Nb5Pd4P4 in No. 87, compare: mixture by BEEF-vdW -> DFT formation energy E_form (BEEF-vdW) -0.727 eV/atom, formation energy uncertainty from the BEEF-vdW ensemble 0.151 eV/atom, uncertainty in the energy above the competing-phase mixture 65 meV per atom, proportion of ensemble members predicting it to be more stable than the competing-phase mixture 38 %
Bi2GeTe4 in No. 166, compare: mixture by BEEF-vdW -> DFT formation energy E_form (BEEF-vdW) -0.194 eV/atom, formation energy uncertainty from the BEEF-vdW ensemble 0.053 eV/atom, uncertainty in the energy above the competing-phase mixture 25 meV per atom, proportion of ensemble members predicting it to be more stable than the competing-phase mixture 50 % [experimental value: formation enthalpy -114 kJ/mol]
SrPd2Pt3 in No. 191, compare: mixture by BEEF-vdW -> DFT formation energy E_form (BEEF-vdW) -0.530 eV/atom, formation energy uncertainty from the BEEF-vdW ensemble 0.108 eV/atom, uncertainty in the energy above the competing-phase mixture 1 meV per atom, proportion of ensemble members predicting it to be more stable than the competing-phase mixture 100 %
Ti4NbN4 in No. 87, compare: mixture by BEEF-vdW -> DFT formation energy E_form (BEEF-vdW) -1.447 eV/atom, formation energy uncertainty from the BEEF-vdW ensemble 0.200 eV/atom, uncertainty in the energy above the competing-phase mixture 3 meV per atom, proportion of ensemble members predicting it to be more stable than the competing-phase mixture 0.00 %
Ni2GeSi in No. 11, compare: elements by BEEF-vdW -> DFT formation energy E_form (BEEF-vdW) -0.342 eV/atom, formation energy uncertainty from the BEEF-vdW ensemble 0.113 eV/atom
Ga2Hf5N3 in No. 166, compare: mixture by BEEF-vdW -> DFT formation energy E_form (BEEF-vdW) -1.150 eV/atom, formation energy uncertainty from the BEEF-vdW ensemble 0.145 eV/atom, uncertainty in the energy above the competing-phase mixture 14 meV per atom, proportion of ensemble members predicting it to be more stable than the competing-phase mixture 16 %
BiInTe2 in No. 166, compare: mixture by BEEF-vdW (remark: relaxed again to a volume 10% larger than its try's) -> DFT formation energy E_form (BEEF-vdW) -0.273 eV/atom, formation energy uncertainty from the BEEF-vdW ensemble 0.046 eV/atom, uncertainty in the energy above the competing-phase mixture 41 meV per atom, proportion of ensemble members predicting it to be more stable than the competing-phase mixture 52 %
Hf5Si3 in No. 193, compare: mixture by BEEF-vdW -> DFT formation energy E_form (BEEF-vdW) -0.722 eV/atom, formation energy uncertainty from the BEEF-vdW ensemble 0.148 eV/atom, uncertainty in the energy above the competing-phase mixture 19 meV per atom, proportion of ensemble members predicting it to be more stable than the competing-phase mixture 2 % [experimental value: formation enthalpy -559 kJ/mol (298 K)]
LaTi2Rh2 in I4/mmm, compare: mixture by BEEF-vdW -> DFT formation energy E_form (BEEF-vdW) -0.627 eV/atom, formation energy uncertainty from the BEEF-vdW ensemble 0.135 eV/atom, uncertainty in the energy above the competing-phase mixture 70 meV per atom, proportion of ensemble members predicting it to be more stable than the competing-phase mixture 21 %
Cu3Nb2O8 in No. 2, compare: mixture by BEEF-vdW -> DFT formation energy E_form (BEEF-vdW) -1.638 eV/atom, formation energy uncertainty from the BEEF-vdW ensemble 0.227 eV/atom, uncertainty in the energy above the competing-phase mixture 28 meV per atom, proportion of ensemble members predicting it to be more stable than the competing-phase mixture 3 %
Zr4BN in No. 74, compare: mixture by BEEF-vdW -> DFT formation energy E_form (BEEF-vdW) -0.785 eV/atom, formation energy uncertainty from the BEEF-vdW ensemble 0.103 eV/atom, uncertainty in the energy above the competing-phase mixture 39 meV per atom, proportion of ensemble members predicting it to be more stable than the competing-phase mixture 5 %